Computed values

| crystal | symmetry | case | theory | remark | surface energy [J/m2] |
|---|---|---|---|---|---|
| Ir1 K1 S2 | R-3m | (11-20)-oriented surface, thickness t = 3.7 Å | DFT (r2SCAN) | - | 0.69 |
| Ag1 Pd3 Zn1 | C2/m | (001)-oriented surface, thickness t = 21.1 Å | r²SCAN+SOC | doubtful: it includes the strain energy of another functional's geometry | 1.45 |
| La1 N2 V1 | P3_121 | (10-10)-oriented surface, thickness t = 16.0 Å | PET-OMat-S (machine-learned potential) | - | 1.24 |
| N1 Ti1 V1 | P3m1 | (11-20)-oriented surface, thickness t = 5.8 Å | optB88-vdW | doubtful: it includes the strain energy of another functional's geometry | 3.11 |
| Ir1 Rh3 | Pm-3m | (111)-oriented surface, thickness t = 8.8 Å | DFT (PBEsol) | - | 2.50 |
| Pt3 Rh1 | Pm-3m | (111)-oriented surface, thickness t = 9.0 Å | DFT (PBEsol) | - | 1.98 |
| La1 Mn1 Si1 | P4/nmm | (100)-oriented surface, thickness t = 10.0 Å | MACE-MPA-0 (machine-learned potential) | - | 0.96 |
| I1 O3 Rb1 | Pmn2_1 | (100)-oriented surface, thickness t = 12.6 Å | DFT (r2SCAN) | - | 0.24 |
| Cu1 Ir1 | P4/nmm | (101)-oriented surface, thickness t = 10.1 Å | r²SCAN+SOC | doubtful: it includes the strain energy of another functional's geometry | 2.36 |
| Cd1 Hg3 Mg1 Te5 | Imm2 | (010)-oriented surface, thickness t = 9.2 Å | MS1 | doubtful: it includes the strain energy of another functional's geometry | 0.18 |
| Be1 S4 Zn3 | I-42m | (100)-oriented surface, thickness t = 10.5 Å | r²SCAN+rVV10 | - | 1.64 |
| Ag1 Sc1 Zn2 | Fm-3m | (110)-oriented surface, thickness t = 18.0 Å | DFT-LDA | doubtful: it includes the strain energy of another functional's geometry | 1.58 |
| C2 Ga2 Ta1 Ti3 | P3m1 | (11-20)-oriented surface, thickness t = 4.6 Å | DFT (r2SCAN) | - | 2.58 |
| Ga2 In2 Mg7 | C2/m | (100)-oriented surface, thickness t = 3.4 Å | DFT (r2SCAN) | doubtful: it includes the strain energy of another functional's geometry | 0.83 |
| Y5RuCu4 | P4/mmm | (110) surface, 9.6 Å film | PET-OMAD-S (machine-learned potential) | - | 1.07 |
| Mn1 Pt2 Ta1 | I4/mmm | (100)-oriented surface, thickness t = 7.7 Å | PET-OMat-S (machine-learned potential) | - | 2.26 |
| Pt4 Rh1 V5 | P4/mmm | (110)-oriented surface, thickness t = 3.8 Å | DFT (r2SCAN) | - | 2.65 |
| Cu2 Ge1 Hg1 S3 Te1 | Cm | (010)-oriented surface, thickness t = 4.0 Å | BEEF-vdW | doubtful: it includes the strain energy of another functional's geometry | 0.33 |
| F1 P1 Ru1 Sr1 | P4/nmm | (101)-oriented surface, thickness t = 14.5 Å | DFT (r2SCAN) | - | 1.18 |
| Mg1 S3 Se1 Zn3 | P3m1 | (11-20)-oriented surface, thickness t = 9.7 Å | PET-MAD-S 1.6+D3(BJ) (machine-learned potential) | - | 0.65 |
| LaAlGe2 | Cmcm | (001) surface, 9.4 Å film | DFT-LDA | doubtful: it includes the strain energy of another functional's geometry | 0.61 |
| AlB2-type BaGa2 | - | (11-20)-oriented surface, thickness t = 13.1 Å | vdW-DF-cx | doubtful: it includes the strain energy of another functional's geometry | 1.02 |
| MgHgSe2 | I-42d | (110) surface, 10.6 Å film | DFT (PBEsol) | - | 0.34 |
| Br6 Cs2 Ta1 | Fm-3m | (110)-oriented surface, thickness t = 7.5 Å | MACE-MPA-0 (machine-learned potential) | - | 0.08 |
| Cd2 S2 Te1 Zn1 | Imm2 | (100)-oriented surface, thickness t = 8.3 Å | r²SCAN+D4 | - | 0.41 |
| Ba1 Bi1 Br1 Ca1 | R-3m | (10-11)-oriented surface, thickness t = 4.5 Å | DFT (r2SCAN) | - | 0.39 |
| IrNiO4 | I41md | (110) surface, 8.8 Å film | hybrid DFT (HSE06) | doubtful: it includes the strain energy of another functional's geometry | 1.53 |
| Ba1 In2 Pt1 Rh1 | P4/nmm | (100)-oriented surface, thickness t = 9.3 Å | PET-OMat-S (machine-learned potential) | - | 0.71 |
| Ge4 Ni1 | P4/nbm | (001)-oriented surface, thickness t = 10.4 Å | DFT-LDA | doubtful: it includes the strain energy of another functional's geometry | 0.66 |
| Ge2 Hf1 Rh3 | P6_3/mmc | (10-10)-oriented surface, thickness t = 3.7 Å | r²SCAN+SOC | doubtful: it includes the strain energy of another functional's geometry | 1.87 |
| L12 TaIr3 | Pm-3m | (311) surface, 4.7 Å film | hybrid DFT (HSE06) | doubtful: it includes the strain energy of another functional's geometry | 3.55 |
| Mo8 Nb2 W1 | C2/m | (100)-oriented surface, thickness t = 7.8 Å | DFT (r2SCAN) | - | 3.21 |